Computed values

wurtzite GaN (P63mc), Al on Ga's site next to interstitial N, charge +1, spin 1, about Cs symmetry, nucleus: Ga with 4 N at 1.92 to 1.95 Å, 5.44 Å from the atom with the most spin, mean of 2 alike by DD-PBE0 on HSE06 geometries -> ⁶⁹Ga quadrupole coupling constant -6.69 MHz, atomic spin population (Voronoi partitioning) 0.003 electrons